First-principles data

compound, space group, system, functional, remark, result
the reaction HCHO* → HCO* + H* on Ru(0001) precovered with 1.3 cod per nm², -, "1.59 nm² cell, cod: 1,5-cyclooctadiene", harmonic transition-state theory on rev-vdW-DF2, this method missed its lab check on clean surfaces' barriers, "base-10 logarithm of the forward reaction rate constant in s⁻¹ at 200 °C 12.0; base-10 logarithm of the forward reaction rate constant in s⁻¹ at 300 °C 12.3; base-10 logarithm of the forward reaction rate constant in s⁻¹ at 400 °C 12.4; common logarithm of the rate constant of the back reaction in s⁻¹ per site, at 300 °C and unit coverages 7.4"
fluorinated bixbyite In2O3(111) (3.4 bridging F nm⁻²), -, "recoil ejection of F from the surface, T = 0 K, cell area A = 1.78 nm², E_recoil = 5.29 eV, outward and ⊥ surface, outermost F bound to 2 substrate In atoms, single trajectory", r2SCAN molecular dynamics, the fragment may still share charge with the slab where its flight was stopped, strongest attractive force pulling the fluorine atom back towards the surface 2.38 eV/Å; vertical distance risen by F at the point of strongest force 0.89 angstrom; ejection angle from the surface normal as the F clears the surface 10 deg; lateral kinetic energy of the F atom as it clears the surface 0.03 eV; kinetic energy in the slab upon escape of the fluorine atom 0.34 eV; greatest atomic displacement in the substrate at the instant the recoiling F escapes 0.31 angstrom
fluorinated bixbyite Y2O3(111) (3.1 bridging F nm⁻²), -, "recoil ejection of O from the surface, O atom 0.55 Å below the topmost atom, with 3 O-Y bonds to the surface, 10.79 eV recoil along the outward surface normal, 1.94 nm² cell, 0 K, single trajectory", r2SCAN molecular dynamics, -, strongest attractive force pulling the oxygen atom back towards the surface 4.82 eV/Å; vertical distance risen by O at the point of strongest force 1.25 angstrom; ejection angle from the surface normal as the O clears the surface 20 deg; lateral kinetic energy of the O atom as it clears the surface 0.17 eV; kinetic energy in the slab upon escape of the oxygen atom 0.36 eV; greatest atomic displacement in the substrate at the instant the recoiling O escapes 0.26 angstrom
O interstitial near the amorphous HfO2/amorphous SiO2 interface, -, "6.0 Å inside a-HfO2 from interface 1, coordinated by 2 O (q = +2) or 3 Hf (q = -2)", TASK, one site in one model; includes a wider rearrangement of the stack; the defect moves or rebonds away from this site; not converged with the cell's size; its depth differs with its charge; the same calculation in HSE06 missed its lab check, effective correlation energy U_eff at charge state 0 0.24 eV; effective correlation energy U_eff at charge state -1 -0.51 eV
the gas-phase abstraction AlH(CH3)2 + F → Al(CH3)2 + HF, -, -, ωB97X-D3(BJ), -, Al–H interatomic distance for the bond that reacts in the first reactant 1.59 angstrom; Mayer bond index for the Al-H bond that reacts in the first reactant 0.94; Hirshfeld charge of Al in the first reactant 0.55 e
amorphous In-Ga oxide (In:Ga = 3:1), -, "In atom (bonded to 5 O; to 6 O without the defect; 3.77 Å from the defect) at an O vacancy (charge +2; the missing O was bonded to 4 In; nearest metals In at 2.2 Å, In at 2.4 Å, In at 2.7 Å, In at 2.7 Å and In at 3.3 Å)", HSE06 on r2SCAN geometries, "such values missed their lab check, which had only other elements; a learned potential made the glass; includes a lasting rearrangement of the glass", QCC C_Q for In-115 -183 MHz
decomposition of surface-bound SiHCl3 to surface-bound SiCl3 and H on Si-terminated MnP-type RhSi(011) (b < a < c) bearing a Rh precoverage of 20.2 per nm², -, A = 1.58 nm², harmonic transition-state theory on RPBE//rev-vdW-DF2, "an adsorbed state may be short-lived; it may split as it lands; the path may rise further; only an estimate, as no saddle converged; may be too fast, as any rise to the separated fragments isn't counted; further bonds break past the saddle; the reactant is unbound in this method, so this means little", base-10 logarithm of the forward reaction rate constant in s⁻¹ at 200 °C 9.8; base-10 logarithm of the forward reaction rate constant in s⁻¹ at 300 °C 10.3; base-10 logarithm of the forward reaction rate constant in s⁻¹ at 400 °C 10.7
a-GaZnO (Ga:Zn = 1:1), -, "O atom (bonded to 2 Ga and 1 Zn; to 2 Ga and 2 Zn without the defect; 3.03 Å from the defect) at an O vacancy (charge +2; the missing O was bonded to 1 Ga and 3 Zn; nearest metals Ga at 2.1 Å, Zn at 2.7 Å, Zn at 2.8 Å, Zn at 2.9 Å and Ga at 3.2 Å)", HSE06 on r2SCAN geometries, such values missed their lab check; a learned potential made the glass; includes a lasting rearrangement of the glass, ¹⁷O C_Q 6.05 MHz
the reaction MoCp(CO)2(NO)* → MoCp(CO)2* + NO* on Mo(110) precovered with 9.1 NH per nm², -, 1.75 nm² cell, harmonic transition-state theory on optB88-vdW//rev-vdW-DF2, "the same calculation in rev-vdW-DF2 missed its lab check on clean surfaces' barriers; the layer has a lower arrangement that the search missed; the layer rearranges into a higher form than its reference, and a lower one may exist; may be too fast, as any rise to the separated fragments isn't counted", "base-10 logarithm of the forward reaction rate constant in s⁻¹ at 200 °C 2.9; base-10 logarithm of the forward reaction rate constant in s⁻¹ at 300 °C 4.7; base-10 logarithm of the forward reaction rate constant in s⁻¹ at 400 °C 5.9; log10 of the reactive uptake coefficient at 300 °C, excluding site blocking by the layer 0.0"
3-layer MoS2 with AbA CaC AbA stacking, -, "anion positions in capital letters, lowest atomic plane first", rev-vdW-DF2, not checked against measurements; this method probably binds layers somewhat too strongly, areal binding energy per interlayer interface 22.61 meV Å⁻²
freestanding (-111)-oriented monoclinic ZrO2 (P21/c) thin film with a thickness of 6 cation layers, -, "clean film with 2 Nd on the Zr sublattice and 1 O vacancy per cell (A = 44 Å²), Nd in the center layers", LDA on r2SCAN+rVV10 geometries, not checked against measurements, Nd doping energy relative to hexagonal Nd2O3 as reactant and monoclinic ZrO2 as product 0.646 eV per Nd; magnitude of the doping-induced change in the vacuum-level step 0.26 eV
Ni2Si (nickel silicide), Pnma, "Ge dopant on a Ni site, lowest of the nonequivalent sites, elemental-reference or zero-vacancy-energy bounds for the rich limits, equilibrium with other compounds disregarded", r2SCAN meta-GGA, not checked against measurements, "defect formation energy of dissolved Ge, Ni-rich chemical potentials, bulk Ge reference 2.63 eV; defect formation energy of dissolved Ge, Si-rich chemical potentials, bulk Ge reference 1.84 eV"
protonolysis reaction MoHCl3(g) + H2(g) → MoH2Cl2(g) + HCl(g), -, -, CCSD(T)//ωB97X-D3(BJ), the same calculation in ωB97M-V missed its lab check on transition metals' reaction enthalpies, enthalpy change of the reaction at 298 K 133.4 kJ/mol
GdScO3 with the perovskite structure, -, "biaxially strained (111) film, ε = -2%, space group P21/c, pseudo-cubic frame with a ≤ b ≤ c", DFT-LDA, not checked against measurements, "a 3.827 angstrom; unit-cell dimension b 3.915 angstrom; lattice constant c 3.915 angstrom; V per formula unit 58.57 Å^3; ⟨B–X–B⟩ angle (B = octahedral cation, X = bridging anion) 141.2 deg; maximum lattice angle deviation from 90° 2.6 deg"
a-HfO2 with OH coverage of 6.7 nm⁻², -, "Si atom (in C2H6ClSi; bonded to 2 C and Cl, and to O of the surface) of reacted SiMe2Cl2 (split into C2H6ClSi (on O) and Cl (on Hf)), adsorbed at a surface density of 0.84 × 10¹⁴ per cm²", r2SCAN on r2SCAN+rVV10 geometries, "one small patch, and a learned potential made the glass; other products may be lower", "Bader atomic charge q(Si) in the electronic ground state 2.91 e; Si Bader charge (core-hole state, incl. hole charge) 2.29 e; core-hole-induced increase in the adsorbate's Bader electron count (overestimates CT) 0.25"
gaseous ZrCl3(hmds), -, name: (bis(trimethylsilyl)amido)trichlorozirconium, ωB97M-V//ωB97X-D3(BJ), not checked against measurements, vertical IP 9.43 eV; first adiabatic ionization energy 8.78 eV; electron affinity (vertical) 0.61 eV; electron affinity E(optimized neutral) − E(optimized anion) 1.37 eV; VDE (anion) 1.99 eV
wurtzite GaN, P6_3mc, "Be–Sc defect pair (Be_i–Sc_Ga), charge +2, Cs symmetry, local vibrational mode: the 7th highest of 7, in a phonon gap", r2SCAN meta-GGA, -, fractional contribution to the kinetic energy of the mode from one nitrogen atom located 1.68 Å from the defect beryllium 0.29; fractional contribution to the kinetic energy of the mode from one nitrogen atom located 1.67 Å from the defect beryllium 0.27; KE(defect Be)/KE(mode) 0.16; fractional contribution to the kinetic energy of the mode from one nitrogen atom located 1.63 Å from the defect beryllium 0.09; fractional contribution to the mode kinetic energy from a Ga neighbour 2.29 Å away from the Be of the defect 0.06; fractional contribution to the mode kinetic energy from a Ga neighbour 2.28 Å away from the Be of the defect 0.05
Nb, Im-3m, Sc_Nb at the unstable stacking fault along the 1/2[1-11] slip path on (110), r2SCAN meta-GGA, not checked against measurements, segregation energy at the site closest to the fault plane (negative = bound) -0.287 eV; Δγ per 1% of sites (dilute random solution estimate) -9.9 mJ/m²
"S-for-N substitution at a threefold N bonded to three Ga, close to the interface between SiO2 and the polar faces of GaN", -, "1.1 Å deep in GaN, interface 2, N-face (000-1) GaN/SiO2", HSE06 hybrid DFT, one site in one model; a metastable level; this method missed its lab check, +1/0 CTL relative to the GaN VBM 0.55 eV
water attack on cluster-modeled ZnS (Zn(OH)(H2O)2-SH) with Zn-S bond rupture in aqueous solution, -, "hydrolysis in pure water, 3 additional explicit water molecules", PBE0-D3(BJ)/SMD//B3LYP-D4, this method missed its lab check; includes the metal's uptake of water; the metal may hold too few waters, "Gibbs free energy of association of the separated reactants into the reactant complex at 25 °C -17.9 kJ/mol; ΔG‡ relative to separated reactants (Zn-O forming, Zn-S breaking, 25 °C) 46.4 kJ/mol; free energy of the product complex with respect to the isolated reactants at 25 °C 51.8 kJ/mol"
PtSi, Pnma, "free-standing 1.68 nm thick (100) film, 24 atomic layers, both faces Si-terminated and cut 0.96 Å above the next Pt layer, 300 K, current along [010]", RPBE on rescaled r2SCAN geometries, not checked against measurements, width-normalized ballistic conductance 7.55 G₀/nm; G_ballistic/A 0.344 ×10¹⁵ S/m²; ratio of ballistic conductance per cross-sectional area to that of the bulk 0.808; conductivity normalised by its bulk value at the same constant τ 0.659
(0001)-oriented wurtzite Al0.67Sc0.33N between short-circuited titanium-terminated TiN(111) electrodes, -, "8 cation planes thick, ordered alloy with zigzag chains of the rarer cation, rock-salt TiN strained to fit the film, single domain, with Ga in place of all the outermost cations at its top interface, polarized toward the top interface, at the interface that the polarization points toward", r2SCAN+rVV10, not checked against measurements; the electrode is strained by up to 5.6%; an interface reacted; the film reconstructed here, interplanar distance from the film's interfacial cation layer to the nearest electrode plane 2.45 angstrom; corrugation of the electrode plane nearest the film 0.02 angstrom; Bader charge per unit area of the electrode half nearer the interface 11.50 e/nm²; ⟨q_Bader⟩ of the film's outermost N atoms -1.68 e; maximum height of the film's N atoms above its outermost cation plane 1.16 angstrom
a-InZnO (In:Zn = 2:1), -, "O atom (bonded to 4 In; 3.79 Å from the defect) at interstitial H (charge +1; as a hydroxyl; nearest metals In at 2.6 Å, In at 2.6 Å, In at 2.6 Å, In at 2.7 Å and Zn at 2.8 Å)", r2SCAN meta-GGA, "not checked against measurements; a learned potential made the glass; includes a lasting rearrangement of the glass; without the cell's charged background, about 0.2 eV higher per unit of positive charge; with the core hole its sign may differ", "ΔE_B(O 1s, initial state) with respect to the pristine-film O average 0.16 eV; defect-induced initial-state shift in the O 1s binding energy of the same atom 0.02 eV"
a-Al2O3 with OH coverage of 7.2 nm⁻², -, "C atom (bonded to N and 3 C; C-N 1.46 Å, C-C 1.53 to 1.54 Å) of intact adsorbed Mo(NtBu)2(NMe2)2, adsorbed at a surface density of 0.45 × 10¹⁴ per cm²", HSE06 ΔSCF on r2SCAN+rVV10 geometries, "its lab check passed, but had no case like this; one small patch, and a learned potential made the glass; the surface is metastable, as it has a lower form; at best metastable, as a reacted form is lower; a bond of the surface opens", "C 1s core ionization energy (relative to the vacuum level of the surface with no adsorbate, calibrated using one experimental peak) 291.45 eV"
HF-dosed α-cristobalite SiO2(101) (4.9 nm⁻² HF on a surface with 4.9 nm⁻² F), -, "recoil ejection of HF from the surface, HF kicked as a whole along the outward surface normal, no covalent bonds to the surface, F 1.21 Å below the highest atom, 1.63 nm² cell, 0 K", RPBE on r2SCAN geometries, not checked against measurements, ΔE for removal of neutral HF to infinity (all atoms frozen) 0.65 eV
an extra Ir atom in hydrogenated amorphous carbon (a-C:H) with 36% H, -, mean over cells' lowest sites, r2SCAN+rVV10 on r2SCAN geometries, not checked against measurements; the glass is a bond-switching model; charge or spin leaves the guest in some cells; inside a band, donor level (+1/0) above E_v -0.03 eV
the reaction Al(CH3)* → Al* + CH3* on Al-terminated D023-ZrAl3(110), -, -, r2SCAN+rVV10//rev-vdW-DF2, this method puts whole depositions too far uphill, reaction energy with each species adsorbed separately 0.23 eV
c-Si, -, "Ni–Zn defect pair (Ni_i–Zn_Si), charge 0, spin 1, about C3v symmetry, nucleus: Ni with 1 Zn at 2.30 Å and 6 Si at 2.48 to 2.59 Å, part of the defect and with the most spin", DD-PBE0 on HSE06 geometries, "transition-metal guests' couplings missed their lab check; the ground state is unsure; the orbital term is left out, and may be large", ⁶¹Ni anisotropic hyperfine interaction constant b (A_∥ = a + 2b) -7.05 MHz
Ta2AlC (tantalum aluminum carbide), P6_3/mmc, Sb dopant on a C site, r2SCAN meta-GGA, not checked against measurements, solution energy of Sb relative to bulk Sb and diamond 9.27 eV
amorphous In-Ga-Zn oxide (In:Ga:Zn = 2:3:1), -, "Ga atom (bonded to 4 O; 3.35 Å from the defect) at interstitial H (charge -1; as a hydroxyl; nearest metals Zn at 2.4 Å, Zn at 2.5 Å, In at 2.6 Å, Ga at 2.9 Å and Ga at 3.3 Å)", HSE06 on r2SCAN geometries, "such values missed their lab check; a learned potential made the glass; metals trap two of the electrons, and in HSE06 such forms are almost never as stable as charge +1; includes a lasting rearrangement of the glass", ⁷¹Ga C_Q 8.6 MHz
diffusion of the interstitial O in bulk θ-CuAl2, -, -, r2SCAN+rVV10, the same calculation in r2SCAN missed its lab check, E_m 1.38 eV
complex of one oxygen vacancy and 2 fluorine atoms near the a-HfO2/a-InGaZnO4 interface, -, at a depth of 5.7 Å in amorphous HfO2 from interface 1, HSE06 hybrid DFT, one site in one model, total spin magnetisation in charge state 0 0.00 Bohr magnetons